First-principles data

interstitial oxygen in amorphous InGaZnO4 quenched at 270 K/ps, at a site where it rests at charge 0 as a peroxide ion, with O bonded to Ga at 1.84 Å, Zn at 2.01 Å, and O bonded to In at 2.13 Å, Fermi level at the conduction band minimum, against ½O2; HISS (remark: a learned potential made the glass; not checked against measurements, and a related check on crystals missed; one site in one model); energy required to form the defect in charge state -2: -2.13 eV
F_O defect in a-In-Ga-Zn-O with a cation ratio of In:Ga:Zn = 5:1:6, O site originally coordinated by Ga (1.87 Å) and three Zn (2.02, 2.10, 2.14 Å), EF at the CBM, referenced to ½F2 and ½O2; HSE06 (remark: a learned potential made the glass; not checked against measurements; one site in one model; may include the glass's own relaxation; includes a lasting rearrangement of the glass); energy required to form the defect in charge state +1: -1.59 eV
Si on C's site near the interface of nitrided SiO2 on the polar faces of 4H-SiC, 0.7 Å into the 4H-SiC from interface 1, the Si face, (0001), of 4H-SiC against nitrided SiO2, at a site bonded to 4 Si, Fermi level at the VBM of 4H-SiC, against Si and graphite; HSE06 (remark: one site in one model; includes a wider rearrangement of the stack; its rebonding leaves an atom further out short of a bond; not checked against measurements); formation energy of the +3 charge state: 2.38 eV
V_Si near the interface of SiO2 on strain-relaxed Si0.75Ge0.25(001), 1.2 Å into the Si0.75Ge0.25 from interface 1, at a site bonded to 1 Ge + 1 O + 2 Si, Fermi level at the VBM of Si0.75Ge0.25, against Si; HISS (remark: one site in one model; includes a wider rearrangement of the stack; its rebonding leaves an atom further out short of a bond; not checked against measurements); formation energy of the 0 charge state: 3.02 eV
tin on the indium site near the interface of a-HfO2 on a-In3GaZn2O8, 4.0 Å into the amorphous In3GaZn2O8 from interface 2, at a site bonded to 5 O, Fermi level at the VBM of amorphous In3GaZn2O8, against grey Sn and tetragonal In; r2SCAN (remark: one site in one model; not checked against measurements); formation energy of the +1 charge state: -1.15 eV
oxygen vacancy near the a-HfO2/a-Al2O3 interface, with the Fermi level at the a-HfO2 VBM and O2 molecules as reference state, 1.9 Å into a-Al2O3 from interface 1, 3 aluminum neighbors; HSE06 (remark: one site in one model; not checked against measurements); formation energy of the +1 charge state: 2.50 eV; formation energy of the 0 charge state: 5.96 eV
Ir(C2H4)2Cp adsorbed on Ir(211) precovered with 1.6 (Cp) per nm², in-plane cell area 1.82 nm²; RPBE//rev-vdW-DF2 (remark: the same calculation in rev-vdW-DF2 missed its lab check on clean surfaces); formation energy (against Ir(C2H4)2Cp(g)): 0.70 eV; coverage-induced change in adsorption energy from the clean surface (positive if weaker): 3.04 eV
Al(N(CH3)2) adsorbed on Al/Rh-terminated RhAl(110) precovered with 11.9 Al per nm², in-plane cell area 1.01 nm²; r2SCAN+rVV10//rev-vdW-DF2 (remark: the same calculation in rev-vdW-DF2 missed its lab check on clean surfaces); formation energy (reference phases: Al(s), CH4(g), NH3(g), H2(g)): 0.80 eV; coverage-induced change in adsorption energy from the clean surface (positive if weaker): 0.73 eV
an O vacancy holding one H in amorphous In-Ge oxide (In:Ge = 5:1), mean over sites, Fermi level at the conduction band minimum, against ½O2 and ½H2; HSE06 (relaxed in HSE06) (remark: a learned potential made the glass; not checked against measurements; some of its traps are shallow in r2SCAN, and may ionise in a larger cell); energy required to form the defect in charge state -1: 4.44 eV
CH3CH2CHC on Al/Cu-terminated η2-CuAl(001) (axis setting b < c < a); rev-vdW-DF2 (remark: this method missed its lab check); formation energy with CH4(g) and H2(g) as reference states: 3.97 eV
near-interface Ge vacancy, HfO2/SiO2 on (001) Si0.75Ge0.25 strained to the Si lattice, 4.5 Å into the Si0.75Ge0.25 from interface 4, the lower (001) face of Si0.75Ge0.25 against SiO2, at a site bonded to 1 Ge + 3 Si, Fermi level at the VBM of Si0.75Ge0.25, against Ge; HSE06 (remark: one site in one model; a nearby site is lower; a lower state of another sort isn't counted; not converged with the cell's size; not checked against measurements); formation energy of the +1 charge state: 3.63 eV; formation energy of the -1 charge state: 4.17 eV; formation energy of the -2 charge state: 4.76 eV
PF2O_ads on rhodium (100); RPBE//rev-vdW-DF2 (remark: the same calculation in rev-vdW-DF2 missed its lab check); E_form using H2O, PH3, HF and H2 gases as references: -1.94 eV
interstitial hydrogen near the Si3N4/Si(111) heterointerface, interface 2, 0.8 Å deep in a-Si3N4, charge +1 with 1 N neighbours, charge -1 with 1 Si neighbours, Fermi energy at the silicon valence-band top, H2-molecule reservoir; r2SCAN (remark: one site in one model; the H stays a proton, with its electrons on the stack's own atoms; not checked against measurements); formation energy of the 0 charge state: 0.48 eV
N(CH3)2-precovered (3.7 nm⁻²), Si-terminated Mo3Si(110) with adsorbed SiH3SiHSiH3, in-plane cell area 1.35 nm²; rev-vdW-DF2 (remark: this method missed its lab check on clean surfaces; the layer rearranges into a higher form than its reference, and a lower one may exist; an adsorbate has partly split; the search may have missed a lower arrangement of the layer); formation energy with SiH4(g) and H2(g) as reference states: -1.75 eV; coverage-induced change in adsorption energy from the clean surface (positive if weaker): 0.35 eV
adsorbed AlF2 on the Al-terminated ZrAl3(110) slab in the D0₂₃ structure; optB88-vdW//rev-vdW-DF2 (remark: the same calculation in rev-vdW-DF2 missed its lab check); reaction energy of formation from solid aluminum, gaseous HF and gaseous H2: -4.06 eV
OH on the (321) surface of molybdenum precovered with 2.7 CH2CHCH2 species per nm², in-plane cell area 1.11 nm²; rev-vdW-DF2 (remark: this method missed its lab check on clean surfaces); formation energy with H2O(g) and H2(g) as reference states: -1.58 eV; coverage-induced change in adsorption energy from the clean surface (positive if weaker): 0.23 eV
SiO2/Si(110) interface with a nearby oxygen vacancy, 2.4 Å into the amorphous SiO2 from interface 1, site bonded to 2 Si, EF at the VBM of Si, vs. O2 molecules; r2SCAN (remark: one site in one model; not checked against measurements); formation energy of the +1 charge state: 8.20 eV; formation energy of the 0 charge state: 5.66 eV
interstitial H near the interface of SiO2 on Si0.5Ge0.5(001) strained to Si, 0.4 Å into the amorphous SiO2 from interface 2, bonded to 1 Si at charge +1, bonded to 1 Si at charge -1, Fermi level at the VBM of Si0.5Ge0.5, against H2 molecules; r2SCAN (remark: one site in one model; includes a wider rearrangement of the stack; its depth differs with its charge; not checked against measurements); formation energy of the +1 charge state: 1.23 eV
Al(dmap) adsorbed on Al-terminated Ni2Al3(10-11), dmap: 1-dimethylamino-2-propoxide; RPBE//rev-vdW-DF2 (remark: the same calculation in rev-vdW-DF2 missed its lab check); formation energy relative to Al(s), CH4(g), H2O(g), NH3(g) and H2(g): 4.37 eV
gallium on the hafnium site near the interface of a-HfO2 on a-InGaZn4O7, 6.0 Å into the amorphous HfO2 from interface 2, at a site bonded to 6 O, Fermi level at the VBM of amorphous InGaZn4O7, against α-Ga and hcp Hf; HSE06 (remark: one site in one model; not converged with the cell's size; a hybrid's energy for a metal is a doubtful reference; not checked against measurements); formation energy of the +3 charge state: 4.82 eV
an O vacancy near the interface of Al2O3 on Ge(001), 6.0 Å into the amorphous Al2O3 from interface 2, the lower (001) face of Ge against Al2O3, at a site bonded to 3 Al, Fermi level at the VBM of Ge, against O2 molecules; HISS (remark: one site in one model; not converged with the cell's size; not checked against measurements); formation energy of the +1 charge state: 5.20 eV
atomic O adsorbed on Al/Cu-terminated θ-CuAl2(101); optB88-vdW//rev-vdW-DF2 (remark: the same calculation in rev-vdW-DF2 missed its lab check); formation energy with H2O(g) and H2(g) as reference states: -1.88 eV
Ir(CH2CCH2) adsorbed on Si-terminated IrSi(011) (axes b < a < c) precovered with 16.5 Si per nm², 1.57 nm² cell; rev-vdW-DF2 (remark: this method missed its lab check on clean surfaces; the surface itself rearranges); reaction energy of formation from solid iridium, gaseous CH4 and gaseous H2: 2.34 eV; coverage-induced change in adsorption energy from the clean surface (positive if weaker): -1.09 eV
adsorbed SiH3SiH2 on Ru(0001) with preadsorbed F at 11.8 atoms/nm², in-plane cell area 1.02 nm²; RPBE//rev-vdW-DF2 (remark: the same calculation in rev-vdW-DF2 missed its lab check on clean surfaces; an adsorbed state may be short-lived); formation energy with SiH4(g) and H2(g) as reference states: -0.22 eV
interstitial O defect in the near-interface region of an amorphous HfO2/monolayer MoS2 stack, 0.2 Å into the monolayer MoS2 from interface 2, bonded to 1 Hf + 1 S at charge 0, bonded to 1 H + 2 Hf at charge -2, Fermi level at the VBM of monolayer MoS2, against O2 molecules; HSE06+D3(BJ) (remark: one site in one model; not checked against measurements); formation energy of the 0 charge state: -0.70 eV; formation energy of the -1 charge state: 1.40 eV
interstitial oxygen near the Si4O5N2/Si(001) heterointerface, 2.3 Å into the Si from interface 1, bonded to 2 Si at charge 0, Fermi level at the VBM of Si, against O2 molecules; HISS (remark: one site in one model; not checked against measurements); formation energy of the 0 charge state: -3.42 eV
Ni(PF3)2 surface species on a NiAl(100) slab with aluminum termination; rev-vdW-DF2 (remark: this method missed its lab check); formation energy (reference phases: Ni(s), HF(g), PH3(g), H2(g)): -5.97 eV
CH3CH2CH2CH on the Al/Ru-terminated (110) surface of RuAl; optB88-vdW//rev-vdW-DF2 (remark: the same calculation in rev-vdW-DF2 missed its lab check; some starts fell apart, so it may be short-lived); formation energy with CH4(g) and H2(g) as reference states: 2.27 eV
V_Ge near the interface of SiO2 on strain-relaxed Si0.25Ge0.75(001), d = 9.0 Å into Si0.25Ge0.75, interface 2, 3 Ge + 1 Si neighbours bonded to the site, EF at VBM of Si0.25Ge0.75, Ge reference; HSE06 (remark: one site in one model; not checked against measurements); formation energy of the -4 charge state: 6.17 eV
silicon monovacancy near the interface of Si2N2O with the (001) face of silicon, in Si, 3.5 Å from interface 1, site coordinated by 4 Si, EF at the Si VBM, chemical potential referenced to Si; r2SCAN (remark: one site in one model; a nearby site is lower; a lower state of another sort isn't counted; a broken-symmetry spin state; not checked against measurements); formation energy of the +2 charge state: 4.49 eV; formation energy of the -1 charge state: 4.56 eV
lanthanum on the hafnium site near the interface of a-HfO2 on a-SiO2, 0.4 Å into the amorphous SiO2 from interface 2, at a site bonded to 7 O, Fermi level at the VBM of amorphous HfO2, against double hcp La and hcp Hf; r2SCAN (remark: one site in one model; not checked against measurements); formation energy of the -1 charge state: 2.24 eV
O interstitial near the amorphous ZrO2/amorphous Al2O3 interface, 4.9 Å inward from interface 1 in amorphous Al2O3, bonded to 2 Al + 1 O at q = +2 and to 4 Al at q = -2, Fermi level at a-ZrO2 VBM, chemical potentials from O2 molecules; r2SCAN (remark: one site in one model; includes a wider rearrangement of the stack; not checked against measurements); formation energy of the -2 charge state: 3.28 eV